Calculated properties

[DFT (r2SCAN)] Ti₂GeC MAX phase (P6₃/mmc): logarithmic mean energy of the phonons that couple in r2SCAN = 24.6 meV, London penetration depth without defects in r2SCAN = 49 nm, coherence length without defects in r2SCAN = 2860 nm, product of λ and the phonons' mean square energy in r2SCAN = 466 meV²
[DFT (r2SCAN)] Pd₃Au₂Bi (112̄0) (P3̄m1): surface energy = 0.9 J/m2
[DD-r2SCANH] bridgmanite (MgSiO₃) (Pnma): calculated band gap = 10.0 eV; vs experimental value: MgSiO3 (enstatite, Pbca): band gap = 8.8 eV (300 K, normal-incidence specular reflectance)
[DFT (r2SCAN)] WRu₅Si₄ (R3̄m): volume = 13 Å³/atom
[diffusion Monte Carlo on cohesion (with LDA's fixed nodes)] wurtzite AlN (P6₃mc): cohesive energy by diffusion Monte Carlo = 5.83 eV per atom; vs experimental value: cohesive energy = 5.8 eV per atom (wurtzite)
[PBE0] petedunnite (CaZnSi₂O₆): calculated least direct gap = 7.08 eV, density = 3.82 g/cm³, energy above competing phases = 31 meV/atom
[DFT (r2SCAN)] Mg₃WN₄ (Pmn2₁): net moment = 0.0 μB/atom
[r2SCAN+rVV10] Ti2TaMo2 (R-3m): energy given off on taking up F2 = 10.00 eV per molecule